First-principles data

According to r2SCAN+rVV10, trigonal Zn3In2S6 in P3m1, No. 156 (remark: without LO-TO splitting) has a maximum zone-center phonon frequency (no LO-TO splitting) of 397 cm^-1.

At the PBEsol with spin–orbit coupling level, trigonal IrAuSn2 in P-3m1, No. 164 shows an a-axis resistivity at 300 K of 11 uOhm cm and a resistivity parallel to c at 300 K of 36 uOhm cm.

According to r2SCAN with spin–orbit coupling, holes in the valence band of monoclinic Hf3Pd4As4 in Pm, No. 6 (remark: The undoped crystal's own electrons and holes change the coefficient by 10 μV/K or more up to 10²⁰ per cm³ at 300 K, up to 10²⁰ at 600 K and up to 10²¹ at 900 K, and the second set's often at heavier doping and lower temperature too. Those values, of which some even have their sign reversed, hang on the overlap, and on giving electrons and holes the same relaxation time. r2SCAN can close a real gap. HSE06 gives these bands no gap) has a maximum PF/τ at 300 K of 4.4 ×10¹⁰ W/(m K² s), a maximum PF/τ at 600 K of 6.7 ×10¹⁰ W/(m K² s) and a maximum PF/τ at 900 K of 7.6 ×10¹⁰ W/(m K² s).

At the HSE06 hybrid DFT level, electrons in the conduction band of trigonal Sm2O2Se in P-3m1, No. 164 shows a thermoelectric power (TEP) at 900 K with doping of 1e+18 per cubic centimetre of -635 uV/K, a thermoelectric power (TEP) at 900 K with doping of 1e+19 per cubic centimetre of -437 uV/K, a thermoelectric power (TEP) at 900 K with doping of 1e+20 per cubic centimetre of -245 uV/K and a thermoelectric power (TEP) at 900 K with doping of 1e+21 per cubic centimetre of -97 uV/K.